Calculated properties

DFT-r2SCAN predicts that HfZr5C3N3 [Cm] (-2.4% biaxial strain in the (001) plane) has a volume of 12.1 Å3/atom. CHGNet 0.3.0 (machine-learned potential) predicts that AlTaSi [P21/m, #11] (+1.5% equibiaxial strain in (010)) has a volume of 15.7 Å3/atom. DFT-r2SCAN predicts that Na5H4F [R-3m, #166] has a volume of 13.2 Å3/atom. DFT-PBEsol gives PtMn5 [Pmmm, #47] a volume of 11.2 Å3/atom.